Computed values

According to HSE06-D3(BJ)//r²SCAN+rVV10 with a CCSD(T) cluster correction, the reaction GeH4(g) → GeH3* + H* (dissociative adsorption) at the two atoms of the upper terrace's last dimer (bare Si and bare Si) on otherwise H-passivated Si(001)-2×1 surface with rebonded SB steps (4.73 nm² cell) (remark: not checked against measurements) has a pre-reaction adsorption energy, negative when bound of -0.08 eV and an energy of reaction, from isolated reactants to product of -2.34 eV.
According to HSE06-D3(BJ)//r²SCAN+rVV10, the reaction O-H* + MoOCl4 → O-MoCl4(OH)* (addition across a double bond) on low-cristobalite SiO₂(101) with 4.9 single silanol groups per square nanometre (1.63 nm² cell) (remark: not checked against measurements) has a pre-reaction adsorption energy, negative when bound of -1.00 eV and an energy of reaction, from isolated reactants to product of -0.36 eV.